First-principles data

The 119Sn Mössbauer spectrum of Y-Fe-Sn compound Y2FeSn2 [C2/m] was studied in r²SCAN, where its mean isomer shift against CaSnO3 or SnO2 equals 1.75 mm/s. Within r²SCAN, the 119Sn Mössbauer spectrum of La3Rh2Pd2Sn4 [Immm] is found to have a mean isomer shift against CaSnO3 or SnO2 of 1.74 mm/s.